DFT results

Sr2Au5Sn3 (#72) | DFT-r2SCAN | mean net atomic charge of Sr from Bader analysis: 1.47 e | mean net atomic charge of Au from Bader analysis: -0.83 e | mean net atomic charge of Sn from Bader analysis: 0.40 e
KTlNpCl6 (P-31c) | r²SCAN+U | depth of the other spin channel's band edge below the valence band maximum: 0.07 eV | opposite-spin conduction band edge above the CBM: 0.69 eV
C7H8Cl3N (P21/c) | r²SCAN+rVV10 | E(VB) − E(VB−1): 0.00 eV
AgPbSF (#129) | r²SCAN shifted to the HSE06 gap | calculated energy difference ΔE (absorption onset minus band gap): 0.44 eV | lowest photon energy with direct absorption coefficient α_dir ≥ 10 μm⁻¹: 2.63 eV | α_direct at λ = 589 nm: 0.00 per μm | maximum theoretical PV efficiency for a 0.5-micrometer-thick absorber (direct absorption only): 8.1 %
HfPdSi (#11) | DFT-HSE06 | calculated electronic band gap Eg with SOC included: 0.00 eV
Zr6MoPd (#139) | DFT-r2SCAN | Re εr at 633 nm wavelength: -4.3 | Im(ε) at 633 nm: 27
CsBC3ClF9 (#198) | r²SCAN shifted to the HSE06 gap | long-wavelength refractive index: 1.46 | clamped-ion dielectric permittivity ε(∞): 2.14 | n at 589 nm: 1.47 | Abbe no.: 84 | lowest photon energy with direct absorption coefficient α_dir ≥ 1 μm⁻¹: 8.52 eV | calculated energy difference ΔE (absorption onset minus band gap): 0.12 eV
tungsten difluoride dioxide (#63) | r²SCAN+rVV10 | K0: 55 GPa